low-density a-InGaZnO$_4$ (ρ = 5.24 g/cm³), In atom (bonded to 5 O and 1 H; to 6 O without the defect; 1.99 Å from the defect) at an O vacancy holding one H (charge -1; as H on metal; the missing O was bonded to 2 In and 2 Zn; nearest metals Zn at 2.1 Å, In at 2.2 Å, In at 2.3 Å, Zn at 2.3 Å and Ga at 3.4 Å) by DFT-r2SCAN (remark: such values missed their lab check, which had only other elements; a learned potential made the glass; it may ionize in a larger cell; metals trap two of the electrons, and in HSE06 such forms are almost never as stable as charge +1) => ¹¹⁵In nuclear quadrupole coupling constant (C_Q) -170 MHz, EFG asymmetry parameter η 0.43